Simulation summary

Cu2O (red copper oxide) (space group #224), (Mg_Cu + Mg_Cu) complex, charge state +2 by r2SCAN (remark: such values missed their lab check, which had only other elements) => initial-state Cu 2p core-level shift ΔEB with respect to the perfect crystal for the atom at 4.6 Å from the defect centre 0.98 eV, initial-state Cu 2p core-level shift ΔEB with respect to the perfect crystal for the atom at 4.7 Å from the defect centre 1.05 eV, initial-state Cu 2p core-level shift ΔEB with respect to the perfect crystal for the atom at 5.4 Å from the defect centre 0.65 eV, initial-state Cu 2p core-level shift ΔEB with respect to the perfect crystal for the atom at 5.7 Å from the defect centre 1.36 eV